Computed values

According to DFT-HSE06, Mg5La2Y (I4/mmm) has an electronic DOS in a window of about ±0.2 eV centered on the Fermi energy of 0.698 states/eV per atom.
According to r2SCAN+D3(BJ), a (110)-oriented Zr4AuIn3 surface (P4/mmm) (thickness t = 6.6 Å) (remark: doubtful) has an electronic DOS in a window of about ±0.2 eV centered on the Fermi energy of 0.906 states/eV per atom.
According to DFT-PBEsol, a (11-20)-oriented Ru2PtNiAl4 surface (R-3m) (thickness t = 6.3 Å) has an electronic DOS in a window of about ±0.2 eV centered on the Fermi energy of 0.554 states/eV per atom.
According to DFT-r2SCAN, a (010)-oriented monoclinic RhBi2 surface (thickness t = 13.6 Å) has an electronic DOS in a window of about ±0.2 eV centered on the Fermi energy of 0.429 states/eV per atom.
According to r2SCAN+rVV10+SOC, a two-dimensional crystal of WSnS4 (Pmmn) (1-layer) has an electronic DOS in a window of about ±0.2 eV centered on the Fermi energy of 0.269 states/eV per atom.
At the DFT-PBEsol level, a (100)-oriented In3Ga2Te3Se2 surface (I4/mmm) (thickness t = 6.2 Å) shows an electronic DOS in a window of about ±0.2 eV centered on the Fermi energy of 0.394 states/eV per atom.
At the DFT-HSE06 level, a (10-11)-oriented Y4Pd2Ag surface (R-3m) (thickness t = 8.4 Å) shows an electronic DOS in a window of about ±0.2 eV centered on the Fermi energy of 0.707 states/eV per atom.
At the DFT-PBEsol level, a (10-11)-oriented MgRh2Bi4 surface (R-3m) (thickness t = 11.6 Å) (remark: doubtful) shows an electronic DOS in a window of about ±0.2 eV centered on the Fermi energy of 0.707 states/eV per atom.
At the DFT-PBEsol level, the (111) surface of Ra2Sn (Fm-3m) (14.7 Å film) shows an electronic DOS in a window of about ±0.2 eV centered on the Fermi energy of 0.511 states/eV per atom.
According to DFT-PBEsol, CaAuSb (P63mc) has an electronic DOS in a window of about ±0.2 eV centered on the Fermi energy of 0.061 states/eV per atom, a modulus of rigidity (Hill average) of 33.15 GPa, an E_VRH of 85.01 GPa, an elastic stiffness constant C11 of 131.5 GPa, an elastic stiffness constant C12 of 71.44 GPa and an elastic stiffness constant C13 of 39.77 GPa.
According to MS-B86bl, a (010) film of Hf3Pt2PdZnIn2 (about 13 Å thick ({10-10} on the underlying hexagonal axes), with Tl for the outermost In) has an electronic DOS in a window of about ±0.2 eV centered on the Fermi energy of 0.655 states/eV per atom.
According to DFT-HSE06, Ba2CuO4 (I4/mmm) has an electronic DOS in a window of about ±0.2 eV centered on the Fermi energy of 0.117 states/eV per atom.
According to DFT-r2SCAN, a (001)-oriented Mg5MnPt6 surface (Immm) (thickness t = 18.7 Å) has an electronic DOS in a window of about ±0.2 eV centered on the Fermi energy of 0.294 states/eV per atom, an electron spin polarization in an energy window around EF of 3.60 % and a maximum spin magnetic moment on a single atom of 4.209 μB.
At the DFT-PBEsol level, a (10-10)-oriented ScHfP2 surface (R-3m) (thickness t = 4.2 Å) shows an electronic DOS in a window of about ±0.2 eV centered on the Fermi energy of 0.517 states/eV per atom.
At the DFT-HSE06 level, a (11-20)-oriented Ni2AgCuAl6 surface (P3m1) (thickness t = 4.1 Å) shows an electronic DOS in a window of about ±0.2 eV centered on the Fermi energy of 0.406 states/eV per atom.
According to TM, a (110)-oriented CoNi4 surface (I4/m) (thickness t = 11.6 Å) has an electronic DOS in a window of about ±0.2 eV centered on the Fermi energy of 1.233 states/eV per atom, an electron spin polarization in an energy window around EF of -75.49 % and a maximum spin magnetic moment on a single atom of 1.826 μB.
At the DFT-HSE06 level, a (10-11)-oriented Sr4Pt2Au surface (R-3m) (thickness t = 8.8 Å) shows an electronic DOS in a window of about ±0.2 eV centered on the Fermi energy of 0.539 states/eV per atom.
At the DFT-PBEsol level, the (10-10) surface of La2Sc (R32) (5.3 Å film) shows an electronic DOS in a window of about ±0.2 eV centered on the Fermi energy of 1.806 states/eV per atom.
At the DFT-PBEsol level, RhAg2Zn5 (I4/mmm) shows an electronic DOS in a window of about ±0.2 eV centered on the Fermi energy of 0.293 states/eV per atom, a modulus of rigidity (Hill average) of 47.34 GPa, an E_VRH of 126.8 GPa, an elastic stiffness constant C11 of 172.5 GPa, an elastic stiffness constant C12 of 103.2 GPa and an elastic stiffness constant C13 of 118.2 GPa.
At the TM level, the (311) surface plane of platinum (Pt) (thickness t = 9.5 Å) shows an electronic DOS in a window of about ±0.2 eV centered on the Fermi energy of 1.765 states/eV per atom.
At the optB88-vdW level, a (100)-oriented NbRh2Zn surface (I4/mmm) (thickness t = 8.1 Å) shows an electronic DOS in a window of about ±0.2 eV centered on the Fermi energy of 0.872 states/eV per atom.
According to HSEsol, the (110) surface of Ti2In3 (P4/m) (9.5 Å film) has an electronic DOS in a window of about ±0.2 eV centered on the Fermi energy of 0.622 states/eV per atom.
According to DFT-r2SCAN, a (100)-oriented MnFe3Ni surface (I4mm) (thickness t = 9.7 Å) has an electronic DOS in a window of about ±0.2 eV centered on the Fermi energy of 0.707 states/eV per atom, an electron spin polarization in an energy window around EF of -56.02 % and a maximum spin magnetic moment on a single atom of 4.056 μB.
At the DFT-PBEsol level, a (10-11)-oriented Co3Sn4 surface (R-3m) (thickness t = 10.3 Å) shows an electronic DOS in a window of about ±0.2 eV centered on the Fermi energy of 0.953 states/eV per atom.
At the r2SCAN+SOC level, a (110)-oriented YbPb surface (P4/mmm) (thickness t = 10.0 Å) (remark: doubtful) shows an electronic DOS in a window of about ±0.2 eV centered on the Fermi energy of 3.581 states/eV per atom.
At the DFT-HSE06 level, a (10-10)-oriented ScZr3Ru4 surface (R-3m) (thickness t = 3.9 Å) shows an electronic DOS in a window of about ±0.2 eV centered on the Fermi energy of 0.685 states/eV per atom.
According to DFT (LDA), the (100) surface of CaMnNiP2 (I-4m2) (3.8 Å film) has an electronic DOS in a window of about ±0.2 eV centered on the Fermi energy of 0.797 states/eV per atom, an electron spin polarization in an energy window around EF of -37.73 % and a maximum spin magnetic moment on a single atom of 2.218 μB.
According to rev-vdW-DF2, InSb2Te4 (R-3m) has an electronic DOS in a window of about ±0.2 eV centered on the Fermi energy of 0.446 states/eV per atom.
According to DFT-HSE06, L12 Mn3Sb (Pm-3m) has an electronic DOS in a window of about ±0.2 eV centered on the Fermi energy of 0.830 states/eV per atom, an electron spin polarization in an energy window around EF of -72.86 % and a maximum spin magnetic moment on a single atom of 4.152 μB.
At the DFT-PBEsol level, CaLaInGa (F-43m) shows an electronic DOS in a window of about ±0.2 eV centered on the Fermi energy of 0.751 states/eV per atom and a mean Fermi velocity ⟨vF⟩ of 4.776 10⁵ m/s.
According to DFT-PBEsol, the (110) surface of MnRu2Sn (Fm-3m) (6.5 Å film) (remark: not the ground state) has an electronic DOS in a window of about ±0.2 eV centered on the Fermi energy of 0.986 states/eV per atom and a maximum spin magnetic moment on a single atom of 3.450 μB.
At the DFT-r2SCAN level, a (11-20) slab of SrAl (≈9 Å thick, Al → In substitution at the outermost Al sites) shows an electronic DOS in a window of about ±0.2 eV centered on the Fermi energy of 1.000 states/eV per atom.